First-principles data

According to DFT-HSE06, K3Ag3Ta2S8 [C2/c] has a theoretical energy band gap of 3.2 eV.
At the r²SCAN+rVV10 level, CaMg5Sb4 [P-3m1] shows a basal-plane hole effective mass of 0.86 m₀ and a c-axis hole effective mass of 0.13 m₀.
According to DFT-r2SCAN, Hf2MoCu [Fm-3m] has a mean Bader basin volume V_Bader of Hf of 15.0 Å3, a mean Bader basin volume V_Bader of Mo of 23.0 Å3 and a mean Bader basin volume V_Bader of Cu of 16.7 Å3.
According to r²SCAN+rVV10, CsBr2F [P4/mmm] has a principal EFG component V_zz at the Cs site of 9.04 ×10²¹ V/m², a η_Q(Cs) of 0.00, an absolute value of eQV_zz/h at the cesium nucleus of 0.750 MHz, a highest nuclear quadrupole resonance frequency of cesium of 0.161 MHz, a principal EFG component V_zz at the Br site of 97.7 ×10²¹ V/m² and a η_Q(Br) of 0.00.
At the r²SCAN+rVV10 level, C16H14O10 [P-1] shows a mean Bader basin volume V_Bader of C of 8.8 Å3, a mean Bader basin volume V_Bader of H of 3.2 Å3 and a mean Bader basin volume V_Bader of O of 16.5 Å3.
According to r²SCAN+rVV10, Ba3SbO [Pm-3m] has a shear modulus of 26.0 GPa, a Young's modulus of 65.7 GPa, a Poisson's ratio ν of 0.26, a ρ_calc of 5.89 g/cm^3, a bulk modulus (K) of 46.5 GPa and a universal elastic anisotropy index of 0.04.
At the r²SCAN with spin–orbit coupling level, Li5GaO4 (pentalithium gallate) [Pbca] shows a r2SCAN-calculated gap including spin-orbit effects of 4.61 eV.
According to r²SCAN+U+rVV10, ScVO2Br2 [Pmm2] has a m_h* (∥ a) of 1.9 m₀ and an effective hole mass parallel to b of 2.5 m₀.